F on O's site next to Mg on Hf's site in HfZrO4 in Pc (polar orthorhombic phase, Hf and Zr in alternate (001) planes, charge -1, on the O site with 2 Hf at 2.04 to 2.13 Å and 1 Zr at 2.17 Å, atom: Hf with 6 O at 2.02 to 2.23 Å and 1 F at 2.25 Å, 2.3 Å from the defect) was studied in PBEsol ΔSCF on r2SCAN geometries (remark: such values missed their lab check, which had only other elements; the frozen core may make Hf's shifts 10 to 20% too large), where its Hf 4f XPS chemical shift relative to the defect-free host equals 0.07 eV.